Simulation summary

Formula	System	Functional	Remark	Log10 of the uptake rate on Ru(0001) over that on H-terminated cristobalite (150 °C)	Log10 of the uptake rate on Ru(0001) over that on H-terminated cristobalite (250 °C)	Log10 of the uptake rate on Ru(0001) over that on H-terminated cristobalite (350 °C)
bare Ru(0001) versus α-cristobalite SiO2(101) with 4.9 Si-H per nm²	initial uptake of RuO4 with no inhibitor, precursor at 10 Pa	transition-state theory on rev-vdW-DF2//r2SCAN+rVV10 (no better than guessing on published processes)	this method missed its lab check on sticking probabilities; first steps on ideal surfaces, not a film's selectivity; this approach missed its lab check on selectivity; uptake on H-terminated cristobalite may be too low; uptake on Ru(0001) may be too high	5.5	5.1	4.7